Simulation summary

r2SCAN+rVV10//rev-vdW-DF2 predicts that SiH4/Ru(10-11) (remark: the same calculation in rev-vdW-DF2 missed its lab check on binding energies; some starts fell apart, so it may be short-lived) has a G_ads (harmonic), 10 Pa, 200 °C of -1.59 eV, a G_ads (harmonic), 10 Pa, 300 °C of -1.39 eV and a G_ads (harmonic), 10 Pa, 400 °C of -1.18 eV. optB88-vdW//rev-vdW-DF2 predicts that CpH adsorbed on Si-terminated CoSi2(111) (remark: the same calculation in rev-vdW-DF2 missed its lab check on binding energies) has a G_ads (harmonic), 10 Pa, 200 °C of 0.48 eV, a G_ads (harmonic), 10 Pa, 300 °C of 0.78 eV and a G_ads (harmonic), 10 Pa, 400 °C of 1.06 eV. optB88-vdW//rev-vdW-DF2 gives CH3F/Mo(111) (remark: the same calculation in rev-vdW-DF2 missed its lab check on binding energies) a G_ads (harmonic), 10 Pa, 200 °C of 0.58 eV, a G_ads (harmonic), 10 Pa, 300 °C of 0.78 eV and a G_ads (harmonic), 10 Pa, 400 °C of 0.97 eV. rev-vdW-DF2 gives SiO/Ir(211) (remark: this method missed its lab check on binding energies) a G_ads (harmonic), 10 Pa, 200 °C of -2.71 eV, a G_ads (harmonic), 10 Pa, 300 °C of -2.46 eV and a G_ads (harmonic), 10 Pa, 400 °C of -2.21 eV. optB88-vdW//rev-vdW-DF2 gives SiH3Br on Si-terminated tetragonal MoSi2(112) (remark: the same calculation in rev-vdW-DF2 missed its lab check on binding energies) a G_ads (harmonic), 10 Pa, 200 °C of 0.67 eV, a G_ads (harmonic), 10 Pa, 300 °C of 0.89 eV and a G_ads (harmonic), 10 Pa, 400 °C of 1.11 eV. rev-vdW-DF2 predicts that SiCl2 adsorbed on Si/Ti-terminated C54-TiSi2(131) (axes a < b < c) (remark: this method missed its lab check on binding energies; some starts fell apart, so it may be short-lived) has a G_ads (harmonic), 10 Pa, 200 °C of -2.09 eV, a G_ads (harmonic), 10 Pa, 300 °C of -1.82 eV and a G_ads (harmonic), 10 Pa, 400 °C of -1.56 eV. optB88-vdW//rev-vdW-DF2 predicts that H2O adsorbed on Rh(111) (remark: the same calculation in rev-vdW-DF2 missed its lab check on binding energies) has a G_ads (harmonic), 10 Pa, 200 °C of 0.53 eV, a G_ads (harmonic), 10 Pa, 300 °C of 0.74 eV and a G_ads (harmonic), 10 Pa, 400 °C of 0.94 eV. optB88-vdW//rev-vdW-DF2 gives CH3OH/NiSi(010) (Ni/Si-terminated, axis convention b < a < c) (remark: the same calculation in rev-vdW-DF2 missed its lab check on binding energies) a G_ads (harmonic), 10 Pa, 200 °C of 0.33 eV, a G_ads (harmonic), 10 Pa, 300 °C of 0.57 eV and a G_ads (harmonic), 10 Pa, 400 °C of 0.80 eV. optB88-vdW//rev-vdW-DF2 gives SiF2I2 adsorbed on the (111) facet of NiSi2 with Si as the terminating layer (remark: the same calculation in rev-vdW-DF2 missed its lab check on binding energies) a G_ads (harmonic), 10 Pa, 200 °C of 0.71 eV, a G_ads (harmonic), 10 Pa, 300 °C of 0.97 eV and a G_ads (harmonic), 10 Pa, 400 °C of 1.23 eV. RPBE//rev-vdW-DF2 predicts that Al(CH2CHCH2)(CH3)2 on the Al/Co-terminated (110) surface of CoAl (remark: the same calculation in rev-vdW-DF2 missed its lab check on binding energies; a bond is so stretched that an adsorbate may be little more than its pieces; some starts fell apart, so it may be short-lived) has a G_ads (harmonic), 10 Pa, 200 °C of 0.14 eV, a G_ads (harmonic), 10 Pa, 300 °C of 0.43 eV and a G_ads (harmonic), 10 Pa, 400 °C of 0.71 eV. rev-vdW-DF2 predicts that a cyclo[CH2CH2CH2CH2CH2CH2CHCH] adsorbate on IrSi(011) with Si termination (axes b < a < c) (remark: this method missed its lab check on binding energies) has a G_ads (harmonic), 10 Pa, 200 °C of -0.01 eV, a G_ads (harmonic), 10 Pa, 300 °C of 0.28 eV and a G_ads (harmonic), 10 Pa, 400 °C of 0.57 eV. r2SCAN+rVV10//rev-vdW-DF2 predicts that AlFI2 on the Al/Rh-terminated (110) surface of RhAl (remark: the same calculation in rev-vdW-DF2 missed its lab check on binding energies; a bond is so stretched that an adsorbate may be little more than its pieces; some starts fell apart, so it may be short-lived) has a G_ads (harmonic), 10 Pa, 200 °C of -2.16 eV, a G_ads (harmonic), 10 Pa, 300 °C of -1.90 eV and a G_ads (harmonic), 10 Pa, 400 °C of -1.65 eV. r2SCAN+rVV10//rev-vdW-DF2 predicts that RhCl3 adsorbed on Si-terminated MnP-type RhSi(011) (axes b < a < c) (remark: the same calculation in rev-vdW-DF2 missed its lab check on binding energies; some starts fell apart, so it may be short-lived) has a G_ads (harmonic), 10 Pa, 200 °C of -3.53 eV, a G_ads (harmonic), 10 Pa, 300 °C of -3.24 eV and a G_ads (harmonic), 10 Pa, 400 °C of -2.96 eV. r2SCAN+rVV10//rev-vdW-DF2 gives WCl3 adsorbed on W(110) (remark: the same calculation in rev-vdW-DF2 missed its lab check on binding energies; some starts fell apart, so it may be short-lived) a G_ads (harmonic), 10 Pa, 200 °C of -4.34 eV, a G_ads (harmonic), 10 Pa, 300 °C of -4.05 eV and a G_ads (harmonic), 10 Pa, 400 °C of -3.76 eV. optB88-vdW//rev-vdW-DF2 gives NH3 adsorbed on the (100) facet of RuAl with Al as the terminating layer (remark: the same calculation in rev-vdW-DF2 missed its lab check on binding energies) a G_ads (harmonic), 10 Pa, 200 °C of 0.20 eV, a G_ads (harmonic), 10 Pa, 300 °C of 0.42 eV and a G_ads (harmonic), 10 Pa, 400 °C of 0.63 eV. optB88-vdW//rev-vdW-DF2 gives CH3CH2CH3 adsorbed on the (110) facet of Mo3Si with Si as the terminating layer (remark: the same calculation in rev-vdW-DF2 missed its lab check on binding energies) a G_ads (harmonic), 10 Pa, 200 °C of 0.65 eV, a G_ads (harmonic), 10 Pa, 300 °C of 0.87 eV and a G_ads (harmonic), 10 Pa, 400 °C of 1.08 eV. rev-vdW-DF2 gives CH3OH on the Al/Ni-terminated (110) surface of NiAl (remark: this method missed its lab check on binding energies) a G_ads (harmonic), 10 Pa, 200 °C of 0.45 eV, a G_ads (harmonic), 10 Pa, 300 °C of 0.68 eV and a G_ads (harmonic), 10 Pa, 400 °C of 0.90 eV. r2SCAN+rVV10//rev-vdW-DF2 predicts that AlCl adsorbed on Al-terminated Al3Ta(110) (remark: the same calculation in rev-vdW-DF2 missed its lab check on binding energies; some starts fell apart, so it may be short-lived) has a G_ads (harmonic), 10 Pa, 200 °C of -0.68 eV, a G_ads (harmonic), 10 Pa, 300 °C of -0.45 eV and a G_ads (harmonic), 10 Pa, 400 °C of -0.21 eV. r2SCAN+rVV10//rev-vdW-DF2 predicts that AlH2(CH2CHCH2) on the Al/Ir-terminated (110) surface of IrAl (remark: the same calculation in rev-vdW-DF2 missed its lab check on binding energies; a bond is so stretched that an adsorbate may be little more than its pieces) has a G_ads (harmonic), 10 Pa, 200 °C of -2.94 eV, a G_ads (harmonic), 10 Pa, 300 °C of -2.68 eV and a G_ads (harmonic), 10 Pa, 400 °C of -2.42 eV. RPBE//rev-vdW-DF2 predicts that AlH3(N(CH3)3) adsorbed on Al-terminated θ-CuAl2(001) (remark: the same calculation in rev-vdW-DF2 missed its lab check on binding energies) has a G_ads (harmonic), 10 Pa, 200 °C of 0.33 eV, a G_ads (harmonic), 10 Pa, 300 °C of 0.60 eV and a G_ads (harmonic), 10 Pa, 400 °C of 0.88 eV. optB88-vdW//rev-vdW-DF2 gives TiI4 adsorbed on Si/Ti-terminated Ti5Si3(0001) (remark: the same calculation in rev-vdW-DF2 missed its lab check on binding energies; its magnetic state may differ from rev-vdW-DF2's; the program warned about an electronic state; some starts fell apart, so it may be short-lived) a G_ads (harmonic), 10 Pa, 200 °C of -2.15 eV, a G_ads (harmonic), 10 Pa, 300 °C of -1.87 eV and a G_ads (harmonic), 10 Pa, 400 °C of -1.60 eV. rev-vdW-DF2 gives SiBr3N(CH3)2 adsorbed on the (10-12) facet of TaSi2 with Si as the terminating layer (remark: this method missed its lab check on binding energies) a G_ads (harmonic), 10 Pa, 200 °C of 0.65 eV, a G_ads (harmonic), 10 Pa, 300 °C of 0.94 eV and a G_ads (harmonic), 10 Pa, 400 °C of 1.23 eV. r2SCAN+rVV10//rev-vdW-DF2 predicts that CF4/Cu(111) (remark: the same calculation in rev-vdW-DF2 missed its lab check on binding energies) has a G_ads (harmonic), 10 Pa, 200 °C of 0.84 eV, a G_ads (harmonic), 10 Pa, 300 °C of 1.04 eV and a G_ads (harmonic), 10 Pa, 400 °C of 1.24 eV.